A 2D sheet of lead selenite (isotropic in-plane strain of +3%) was studied in PBE, where its CBM depth below vacuum equals 2.05 eV.
A 2D sheet of BiSbSe₂Te (isotropic in-plane strain of -2%) was studied in PBE0@PBE, where its CBM depth below vacuum equals 4.06 eV.